Simulation summary

AuO(IO3) (Cc, No. 9) by DFT-PBE → V/N 20.7 Å³ per atom
RbK2Ag3P2 (R-3m, No. 166) by HSEsol → calculated lowest direct bandgap 1.71 eV, crystallographic density D_x 4.32 g/cm^3, signed distance to the hull of all other phases (positive above) -13 meV per atom